Formula & Case & Functional & Result \\
\hline
LiNbO3-type zinc metastannate & - & DFT-PBEsol & volume 11.3 Å³ per atom \\
C15 Be$_{2}$Ti & at 9 GPa & DFT-r2SCAN & density of states within about 0.2 eV of the Fermi level 0.329 states/eV per atom; spin polarisation near the Fermi level 40.55 %; shear modulus (Hill average) 132.4 GPa; Young's modulus (Hill average) 310.5 GPa; elastic constant C11 315.1 GPa; elastic constant C12 79.74 GPa \\